Task: estimate the G₀W₀@r²SCAN (with r²SCAN's spin-orbit coupling added) result for tetragonal zirconium tin oxide Zr3SnO8 (space group P-4m2).
Answer: calculated direct QP gap (G₀W₀+SOC) 5.85 eV and smallest vertical gap minus band gap by single-shot GW including spin-orbit effects 0.10 eV

Q: What does G₀W₀@r²SCAN (with r²SCAN's spin-orbit coupling added) give for trigonal calcium rhenium oxide CaRe2O8 (space group P-3)?
A: The calculated direct QP gap (G₀W₀+SOC) is 7.37 eV and the smallest vertical gap minus band gap by single-shot GW including spin-orbit effects is 0.03 eV.

Q: What does G₀W₀@r²SCAN (with r²SCAN's spin-orbit coupling added) give for tetragonal Li2Ca4SbAsO2 (space group P4/mmm)?
A: The calculated direct QP gap (G₀W₀+SOC) is 1.73 eV and the smallest vertical gap minus band gap by single-shot GW including spin-orbit effects is 0.00 eV.

Q: What does G₀W₀@r²SCAN (with r²SCAN's spin-orbit coupling added) give for double perovskite Ba2InTaO6?
A: The calculated direct QP gap (G₀W₀+SOC) is 6.31 eV and the smallest vertical gap minus band gap by single-shot GW including spin-orbit effects is 0.00 eV.

Task: estimate the G₀W₀@r²SCAN result for monoclinic BePO2N (space group Cc).
Answer: calculated direct QP gap (G₀W₀+SOC) 9.46 eV and smallest vertical gap minus band gap by single-shot GW including spin-orbit effects 0.22 eV

Task: estimate the G₀W₀@r²SCAN (with r²SCAN's spin-orbit coupling added) result for YMoB4 (space group Pbam).
Answer: calculated direct QP gap (G₀W₀+SOC) 0.50 eV and smallest vertical gap minus band gap by single-shot GW including spin-orbit effects 0.10 eV

Q: What does G₀W₀@r²SCAN (with r²SCAN's spin-orbit coupling added) give for orthorhombic Ca2OBr2 (space group Pnma)?
A: The calculated direct QP gap (G₀W₀+SOC) is 6.19 eV and the smallest vertical gap minus band gap by single-shot GW including spin-orbit effects is 0.00 eV.

Task: estimate the G₀W₀@r²SCAN (with r²SCAN's spin-orbit coupling added) result for monoclinic AlGeO3 (space group C2/m).
Answer: calculated direct QP gap (G₀W₀+SOC) 7.35 eV and smallest vertical gap minus band gap by single-shot GW including spin-orbit effects 0.30 eV

Task: estimate the G₀W₀@r²SCAN (with r²SCAN's spin-orbit coupling added) result for monoclinic ZnTeO4 (space group P2/c).
Answer: calculated direct QP gap (G₀W₀+SOC) 3.51 eV and smallest vertical gap minus band gap by single-shot GW including spin-orbit effects 0.34 eV

Task: estimate the G₀W₀@r²SCAN result for Al4Si2C5 (space group R-3m).
Answer: calculated direct QP gap (G₀W₀+SOC) 2.78 eV and smallest vertical gap minus band gap by single-shot GW including spin-orbit effects 0.69 eV

Q: What does G₀W₀@r²SCAN (with r²SCAN's spin-orbit coupling added) give for tetragonal MgBeSi2As4 (space group I-4)?
A: The calculated direct QP gap (G₀W₀+SOC) is 1.98 eV and the smallest vertical gap minus band gap by single-shot GW including spin-orbit effects is 0.00 eV.

Task: estimate the G₀W₀@r²SCAN (with r²SCAN's spin-orbit coupling added) result for cubic tin sulfide SnS (space group P213).
Answer: calculated direct QP gap (G₀W₀+SOC) 2.31 eV and smallest vertical gap minus band gap by single-shot GW including spin-orbit effects 0.04 eV